With DD-RSH-CAM, we obtain for Ta_Si in zinc-blende GeSi a Ta–Ge nearest-neighbour bond length for charge 0 of 2.50 Å and a Ta dopant offset from the lattice site at q = 0 of 0.19 Å.